Computed values

r²SCAN gives the recoil ejection of Si from the surface of α-cristobalite SiO2(101) with 4.9 single silanols per nm², then modified (OH replaced by Cl: 1.2 per nm²) (kick along the outward normal to the Si atom, which has 4 Si-O bonds to the surface and lies 2.77 Å below the highest atom, 1.63 nm² cell at 0 K) a mean silicon-oxygen bond length to the surface before the kick of 1.62 Å, a net Bader charge of the kicked silicon atom prior to recoil of 3.24 e and a pre-recoil average Bader net charge of the oxygen atoms bonded to it of -1.62 e.